r2SCAN run on orthorhombic TcNa3O4 (space group Pmn21, #31) finished: highest magnetic moment on any atom = 0.93 μ_B, net magnetization = 0.00 T, energy change from FM to the most stable non-FM ordering = -1.4 meV per magnetic atom